First-principles data

| crystal | space group | case | method | remark | result | observed |
|---|---|---|---|---|---|---|
| Cu | Fm-3m | Si migration by the vacancy mechanism, fcc, on Cu's site, paired with a vacancy of Cu | r²SCAN | - | 3D migration barrier 0.76 eV; highest saddle-point energy for solute jumps 0.76 eV; diffusion activation energy Q 1.78 eV; formation energy of a vacancy 1.18 eV; binding energy between a solute atom and a vacancy (positive if favourable) 0.16 eV | Cu (Fm-3m): activation energy of diffusion = 1.7324 eV (for Si) |
| CaO$_{21}$P$_{6}$Ta$_{2}$ | C2/m | substitutional titanium on the tantalum site, Wyckoff position 4g (0, 0.24, 0) | r2SCAN with HSE06 band edges | further charges may be stable | number of unpaired spins in charge state 0 1; number of unpaired spins in charge state -1 0.00 | - |